DFT results

triclinic ordered Cd0.8Zn0.2Te (space group P1) / DFT (PBEsol) / a: 4.523 Å / cell parameter along the b axis: 7.841 Å / lattice constant c: 10.15 Å / density ρ: 5.828 g/cc / mean NN distance: 2.738 Å / mean nearest-neighbour (NN) distance of cadmium for a coordination number of 4: 2.806 Å
tetragonal Co2 Ge2 Y1 (space group I4/mmm) / DFT (PBEsol) / V/N: 15.2 Å3/atom